First-principles data

Within r²SCAN+rVV10 on r²SCAN geometries, Li_i in amorphous ZrSiO4 (Fermi level at the middle of the band gap) (remark: not checked against measurements; a learned potential made the glass) is found to have a most stable charge state of 1 e.

Within PBEsol ΔSCF on r²SCAN+rVV10 geometries, a C atom (bonded to 3 H and C) of intact adsorbed EtOH on clean m-ZrO2(-111) (at a coverage of 0.75/nm²) (remark: not checked against measurements) is found to have a core-level C 1s binding-energy shift (relative to C bonded to 3 H and C in gaseous EtOH) of -0.42 eV.

Within rev-vdW-DF2, *Al(CH3CH(CH2)CH3)3Br → *Al(CH3CH(CH2)CH3)3 + *Br on γ-TiAl(110) (Al-terminated) (remark: this method puts whole depositions too far uphill) is found to have a reaction energy with each species adsorbed separately of 0.11 eV.

The Sn-C pair (Sn_Si–C_i) in diamond cubic Si (charge +1, Cs symmetry, local vibrational mode: the highest of 2) was studied in r2SCAN meta-GGA, where its mode frequency (harmonic) equals 988 cm-1, its harmonic vibrational frequency (64-site supercell, single k-point) equals 987 cm-1 and its harmonic vibrational wavenumber after ¹²C → ¹³C isotopic substitution of the defect's C equals 957 cm-1.

An In atom occupying a C lattice site in zincblende CSi was studied in r2SCAN meta-GGA, where its r_min(In–Si), charge state q = +4 equals 2.38 Å, its displacement of In from the lattice site in charge state +4 equals 0.15 Å, its r_min(In–Si), charge state q = 0 equals 2.29 Å, its displacement of In from the lattice site in charge state 0 equals 0.04 Å, its r_min(In–Si), charge state q = -1 equals 2.25 Å and its displacement of In from the lattice site in charge state -1 equals 0.01 Å.

Within rev-vdW-DF2, SiHCl3 on an otherwise clean Cu(111) surface (1.14 intact molecules per nm²) (remark: the same calculation in r2SCAN+rVV10 missed its lab check; at best metastable, as a reacted form is lower in r2SCAN+rVV10) is found to have an energy of adsorption, negative when adsorption is favorable of -0.37 eV.

Within CCSD(T)//PBE0-D3(BJ), the gas-phase reaction Mg(NiPr2)2 → Mg(NiPr2) + NiPr2 (remark: not checked against measurements) is found to have a bond dissociation enthalpy (BDE) at 298 K of 312.2 kJ/mol.

wurtzite-structure GaN with 18.8% cation-site occupancy by zirconium and 6.25% charge-compensating metal-site vacancies (fully relaxed, single Ga36Zr9N48 SQS, single domain) was studied in r²SCAN+rVV10 (remark: not checked against measurements), where its piezoelectric modulus e33 equals 0.64 C/m2, its piezoelectric modulus e31 equals -0.21 C/m2, its piezoelectric modulus e15 equals -0.38 C/m2 and its effective thin-film piezoelectric coefficient e31,f equals -0.43 C/m2.

Within HSE06-D3(BJ)//r²SCAN+rVV10, an inhibitor layer of hexanethiol (bound by HexSH + OH* → C6H13S* + H2O) on amorphous Al2O3 with 7.2×10¹⁴ OH/cm² (1.11 nm² periodic slab model) (remark: r2SCAN+rVV10 missed its lab check on layers' densities and losses; one patch of a glass that a learned potential made; the slab has a lower form) is found to have a ΔE_rxn per added molecule, 0 → 0.9 nm⁻² of -0.36 eV, a ΔE_rxn per added molecule, 0.9 → 1.8 nm⁻² of -0.27 eV, a ΔE_rxn per added molecule, 1.8 → 2.7 nm⁻² of -0.26 eV, a ΔE_rxn per added molecule, 2.7 → 3.6 nm⁻² of -0.09 eV, a ΔE_rxn per added molecule, 3.6 → 4.5 nm⁻² of -0.33 eV and a ΔE_rxn per added molecule, 4.5 → 5.4 nm⁻² of 0.66 eV.

the reaction ScH2(NH2)(g) → ScH(NH2)(g) + H(g) was studied in r²SCAN-D4//ωB97X-D3(BJ) (remark: not checked against measurements), where its bond strength (BDE, 0 K) equals 3.06 eV.

Within r²SCAN-D4//ωB97X-D3(BJ), gaseous RuO(OH)2⁺ (doublet, cation of: dihydroxooxoruthenium) is found to have a ΔE_elec (quartet − doublet) of 0.15 eV.

The reaction O-H* + ZnEt2 → O-ZnEt* + C2H6 (first ligand exchange) on hydroxylated (0001) surface of wurtzite-type ZnO, bearing 5.6 bridging OH groups per square nanometre (1.08 nm² simulation cell) was studied in r²SCAN+rVV10 (remark: other bonds change too; the polar slab has an unscreened field), where its d(Zn-O) of the new bond, product equals 1.88 Å.

Within HSE06 on r²SCAN+rVV10 geometries, polar orthorhombic (Pca21) Hf0.5Zr0.5O2 with Gd on 6.25% of the cation sites and compensating vacancies on 1.56% of the O sites ((111) film at +3% biaxial strain, one quasi-random Hf15Zr15Gd2O63 cell, uniform polarization reversal with oxygen crossing the cation planes, through Pbcm) (remark: 4f levels left out) is found to have a calculated band gap (at the transition state) of 4.98 eV.

An O atom (bonded to 2 In and 1 Ga; 3.47 Å from the defect) at an O vacancy (charge +2; the missing O was bonded to 2 In and 1 Ga; nearest metals Ga at 1.7 Å, In at 2.5 Å, In at 2.7 Å, Zn at 3.1 Å and In at 3.4 Å) in amorphous InGaZnO4 of low density (4.75 g/cm³) was studied in HSE06 on r²SCAN geometries (remark: such values missed their lab check; a learned potential made the glass), where its NQCC C_Q for ¹⁷O equals 4.21 MHz.

A surface Ti atom (bonded to 7 O; 1.4 Å below the adsorbate-free surface's top heavy atom) beside reacted F2 (split into 2 × F (on Ti)) on clean (101) face of TiO2 in the anatase structure (at a coverage of 0.86/nm²) was studied in r²SCAN ΔSCF on r²SCAN+rVV10 geometries (remark: its lab check passed, but had no case like this; its calibration, in a metal, may not carry over; other products may be lower; less sure for a transition metal in a compound), where its Ti 2p3/2 core-level binding energy (CLBE, from the surface's pre-adsorption vacuum level, aligned to one measured peak) equals 463.53 eV.

Within r²SCAN ΔSCF on r²SCAN+rVV10 geometries, an N atom (bonded to 2 N, and to Ti of the surface) of intact adsorbed benzotriazole on bare TiN(100) surface (at a coverage of 0.86/nm²) (remark: its lab check passed, but had no case like this) is found to have a N 1s BE (vs. EF, one-point calibration to experiment) of 399.67 eV, a N 1s CLS relative to the substrate component of 2.45 eV, an initial-state contribution to the N 1s core-level shift relative to the substrate peak of 2.74 eV and a final-state contribution to the N 1s core-level shift relative to the substrate peak of -0.29 eV.

Within ωB97M-V without VV10//ωB97X-D3(BJ), gaseous PtF5 (name: platinum pentafluoride) (remark: not checked against measurements) is found to have an α_iso (static, electronic) of 7.39 Å3.

Within transition-state theory on RPBE with r²SCAN+rVV10's prefactor, a single Al adatom on Al(111) with In in a quarter of its top layer (remark: not checked against measurements; the added element's arrangement is assumed) is found to have a Γ_hop per path in the easiest direction at 25 °C of 9000 s⁻¹, a Γ_hop per path in the easiest direction at 100 °C of 440000 s⁻¹, a Γ_hop per path in the easiest direction at 250 °C of 3.8e+07 s⁻¹ and a Γ_hop per path in the easiest direction at 400 °C of 4.4e+08 s⁻¹.

Si-O bond breaking by H3PO4 (aqueous, SiO_xN_y cluster model Si(NHSiH3)(OSiH3)(OH)-OSiH3) (3 additional explicit water molecules, 1 M etchant, associative mechanism) was studied in ωB97M-V/C-PCM//B3LYP-D4 (remark: this method missed its lab check; no saddle was found, so a constrained structure stands in for it), where its activation free energy from the separated reactants to the first transition state (Si–O bond formation) at 25 °C equals 57.8 kJ/mol.

the aqueous oxidation of the Si-Si bond of Si(SiH3)(NH2)(OH)-SiH3 (a cluster model of silicon with nitrogen) by HO2⁻ (extra explicit H2O: 3, etchant: 1 mol/L, reaction type: multistep oxidation) was studied in LC-ωPBE-D3(BJ)/SMD//B3LYP-D4 (remark: this method missed its lab check), where its Gibbs free energy of the reactant complex relative to the separated reactants at 25 °C equals -3.5 kJ/mol, its activation free energy from the separated reactants to the first transition state (Si–O bond formation) at 25 °C equals 27.2 kJ/mol, its ΔG(INT) vs. separated reactants (adduct, 25 °C) equals 9.9 kJ/mol, its second transition-state free energy at 25 °C for silicon–oxygen bond formation with hydrogen transfer and cleavage of the Si–Si and O–O bonds, referenced to infinitely separated reactants equals 40.9 kJ/mol and its relative free energy of the product complex (PC) at 25 °C, with the sum of the isolated reactants set to zero equals -539.3 kJ/mol.

A Si atom occupying an Y lattice site in cubic O3Y2 (charge +1, C2 symmetry, local vibrational mode: the 4th highest of 4) was studied in r2SCAN meta-GGA, where its kinetic energy distribution (KED) fraction for the most strongly contributing of 4 O atoms located 1.69 Å from the defect Si equals 0.34, its proportion of the vibrational mode's kinetic energy carried by an O neighbour 1.69 Å away from the Si of the defect (2nd greatest share of 4 such neighbours) equals 0.33, its mode kinetic energy fraction on the defect Si equals 0.11, its fraction of the mode's kinetic energy on an O atom 1.69 Å from the defect's Si (3rd largest fraction among 4 such atoms) equals 0.09 and its weight in the mode's kinetic energy distribution (KED) of a single O at 1.69 Å from the defect Si, 4th highest of 4 such atoms equals 0.09.

Within LAK + Boltzmann transport with a constant mean free path, Li2LaTa2O7 (space group I4/mmm) (r2SCAN structure) (remark: not checked against measurements) is found to have a three-axis average of the transverse orbital MR at a field-mean free path product of 100 T nm of 0.57 %, a three-axis average of the transverse orbital MR at a field-mean free path product of 1000 T nm of 27 %, an orbital Δρ/ρ (B ∥ I, three-axis average, Bℓ = 100 T nm) of 0.63 % and an orbital Δρ/ρ (B ∥ I, three-axis average, Bℓ = 1000 T nm) of 23 %.

Within r²SCAN-D4//ωB97X-D3(BJ), the gas-phase dissociative ionization e⁻ + B(OMe)3 → B(OMe)2 + OCH3⁺ (rearranged) + 2 e⁻ (remark: not checked against measurements) is found to have a thermochemical threshold at 0 K of 12.84 eV.

Within LAK on r²SCAN geometries, hexagonal ZnO (P63mc) in which Mo substitutes for 2.08% of the Zn (dopant concentration 8.8×10²⁰ cm⁻³) (regularly spaced neutral dopants, constrained to the pristine r2SCAN cell, no SO coupling) (remark: not checked against measurements; one dopant per cell can't show mixed charge states) is found to have a number of conduction-band electrons per donor of 2.